Computed values

According to RPBE, GeMoSi [I4mm] (+1.6% (001) biaxial strain) has a volume per atom of 15.2 Å³ per atom. According to HSE, a sheet of Cl2Co (+3.6% equibiaxial in-plane strain) has a calculated E_gap of 4.27 eV. At the HSE level, a sheet of Sn2SSe shows a calculated lowest direct bandgap of 1.468 eV. At the GFN1-xTB (tight binding) level, SnSi3C2Ge2 [Pm] shows a density of electronic states g(E) within roughly 0.2 eV on either side of the Fermi level of 0.260 states/eV per atom.